Calculated properties

r2SCAN ΔSCF on r2SCAN+rVV10 geometries gives a surface Ti atom (bonded to 5 O, and to N of the adsorbate; 1.4 Å below the adsorbate-free surface's top heavy atom) beside intact adsorbed HfCp(NMe2)3 on hydroxylated anatase TiO₂(001) slab with 4.7 terminally bound OH per nm² of surface (0.78 nm⁻² coverage) (remark: its lab check passed, but had no case like this; the real surface's full reconstruction is left out; its calibration, in a metal, may not carry over; at best metastable, as a reacted form is lower; less sure, as electrons probably drifted into a level that the hole pulls down; less sure for a transition metal in a compound) a BE(Ti 2p3/2) relative to E_vac of the surface prior to adsorption (single-line experimental calibration) of 463.16 eV.